First-principles data

[DD-PBE0 on HSE06 geometries] 4H-SiC, Vac_{Si}-F_{C} complex, 4H polytype, charge -2, spin 1/2, on the hexagonal site of Si and the quasi-cubic site of C, about C1 symmetry, nucleus: C with 3 Si at 1.79 to 1.80 Å, 3.38 Å from the atom with the most spin: A_iso(¹³C) = 20.8 MHz, dipolar ¹³C hyperfine coupling constant T (A∥ = a_iso + 2T) = 5.18 MHz, integrated spin magnetization in the atom's Voronoi volume = 0.056 electrons